First-principles data

Formula	Theory	Remark	Log10 of the forward rate constant in s⁻¹ (200 °C)	Log10 of the forward rate constant in s⁻¹ (300 °C)	Log10 of the forward rate constant in s⁻¹ (400 °C)	Log10 of the backward rate constant in s⁻¹ (300 °C, per site at unit coverages)
reaction MoO(OH)* → MoO* + OH* on Mo/Si-terminated tetragonal MoSi2(110)	harmonic transition-state theory on optB88-vdW//rev-vdW-DF2	the same calculation in rev-vdW-DF2 missed its lab check on barriers	-5.2	-2.1	0.1	9.1